r²SCAN run on Zr2Ta4C3As3 (C2/c) finished: states at Fermi level with spin-orbit coupling = 0.23 per eV per atom
r²SCAN run on orthorhombic Hf2Co5B4 (Fmmm, No. 69) finished: states at Fermi level with spin-orbit coupling = 0.45 per eV per atom, cohesive energy with spin-orbit coupling = 5.92 eV/atom